With LAK on r²SCAN geometries, we obtain for an O atom (bonded to 2 In and 2 Zn; 3.58 Å from the defect) at an O vacancy (charge +2; the missing O was bonded to 1 In and 3 Zn; nearest metals In at 1.9 Å, Zn at 2.2 Å, Zn at 2.6 Å, Zn at 3.0 Å and Zn at 3.3 Å) in amorphous oxide of In and Zn in the atomic ratio 1:1 (remark: such values missed their lab check; a learned potential made the glass; includes a lasting rearrangement of the glass) a nuclear quadrupole coupling constant C_Q of ¹⁷O of 2.84 MHz.
With LC-ωPBE-D3(BJ)/SMD//B3LYP-D4, we obtain for aqueous Zr-O scission with H₃PO₄ as the etching species (ZrF₃-OZr(OH)₃ cluster for ZrO₂) (3 extra explicit H2O, [etchant] = 1 M, incoming ligand coordinates to the metal first) (remark: this method missed its lab check; includes the metal's uptake of water; the metal may hold too few waters; forms with a further bridge, which can be much lower, were left out) a free energy of the Zr–O bond-breaking transition state TS4 relative to the isolated reactants at 25 °C of -94.2 kJ mol⁻¹ and a Gibbs energy ΔG of the post-reactive complex relative to the reactants at infinite separation (25 °C) of -100.8 kJ mol⁻¹.
With TASK, we obtain for interstitial O near the interface of Al2O3 on cation-terminated In0.5Ga0.5As(001) (0.7 Å into the In0.5Ga0.5As from interface 2, the lower cation-terminated (001) face of In0.5Ga0.5As against Al2O3, bonded to 1 Al + 1 Ga + 1 In at charge 0, bonded to 1 Al + 1 Ga at charge -2) (remark: one site in one model; shallow levels aren't counted; the defect moves or rebonds away from this site) a thermodynamically stable charge state for EF at the In₀.₅Ga₀.₅As valence band maximum of 0.00 e and a stable charge state at the CBM of In₀.₅Ga₀.₅As of -2 e.
With optB88-vdW//rev-vdW-DF2, we obtain for CH₃OH(ads) → CH₃(ads) + OH(ads) on Ru(101̄5) at an acac precoverage of 1.8 nm⁻² (1.69 nm² cell, acac: acetylacetonate) (remark: the same calculation in rev-vdW-DF2 missed its lab check on clean surfaces' barriers; the barrier may be too high, as the path starts above the reactants' lowest state) a forward barrier Ea,fwd, referenced to the adsorbed reactant of 1.87 eV, a transition-state energy relative to the separately adsorbed products of 2.85 eV and a saddle-point energy with respect to the gaseous reactant of 0.44 eV.
Calculations on a Ga atom (bonded to 4 O at 1.82 to 1.91 Å) in amorphous oxide of Ga and Zn in the atomic ratio 5:1 (quenched, defect-free, sample ID 4) with r²SCAN with semicore states (remark: such values missed their lab check; a learned potential made the glass) yield a ⁷¹Ga C_Q of 17.2 MHz.
Calculations on a Zn atom (neighbours O at 1.94, 2.00, 2.09 and 2.20 Å; H at 1.81 Å; nearest metal Zn at 2.82 Å; 1.81 Å from the defect) at interstitial H (charge -1; as H on metal; nearest metals Zn at 1.8 Å, Ga at 1.8 Å, Zn at 2.2 Å, Zn at 2.5 Å and Zn at 2.7 Å) in amorphous multicomponent oxide with In, Ga and Zn cations in a mole ratio of 1:1:4 with r²SCAN (remark: such values missed their lab check; a learned potential made the glass; usually not the lowest form at this charge) yield a ⁶⁷Zn quadrupole coupling C_Q (eQV_zz/h) of 25.1 MHz and a ηQ of 0.55.
Calculations on one CH4 molecule in a-As₂Se₃ (at rest in the deepest energy well of a single cell, centered 2.57 Å from the closest atom of the undisturbed matrix, with a closest contact of 2.80 Å between H and Se) with r²SCAN+rVV10 (remark: a learned potential made the glass) yield a harmonic vibrational frequency of the guest's 13th highest mode with the glass atoms frozen of 150 cm-1, a harmonic vibrational frequency of the guest's 14th highest mode with the glass atoms frozen of 130 cm-1 and a harmonic vibrational frequency of the guest's 15th highest mode with the glass atoms frozen of 110 cm-1.
With PW6B95-D3(BJ)//ωB97X-D3(BJ), we obtain for the bimolecular gas-phase insertion step SiH₂ + ReCl₅ → Re(SiH₂Cl)Cl₄ (remark: the same calculation in ωB97M-V missed its lab check on transition metals' reaction enthalpies; strong spin-orbit coupling is left out; the bond is only partly broken in the product) a 298 K reaction enthalpy of -290.6 kJ mol⁻¹.